DFT results

Mg$_2$Au$_3$ (space group P$\bar{3}$m1, No. 164), neutral antisite Au on the Mg sublattice, cell size N$_{atoms}$ = 30 by r²SCAN → avg. 1NN radial relaxation around the defect (+ outward, − inward) -0.009 Å, largest host-atom relaxation distance 0.493 Å
Be3ZnSTeSe2 (space group Cm, #8) by r2SCAN+rVV10 → hole effective mass (harmonic mean over directions) 0.369 m_0, shear modulus (VRH average) 45.83 GPa, Young's modulus E in the Hill approximation 114.2 GPa, highest Γ-point phonon frequency of the simulation cell 581.3 cm^-1, ΔH$_{mix}$ relative to Be$_3$ZnSSe$_3$ (R3m) and Be$_3$ZnSTe$_3$ (R3m) 22.86 meV per atom